First-principles data

## GdNiSb (space group F-43m)
LAK results
total magnetic moment per atom: 2.3 μB/atom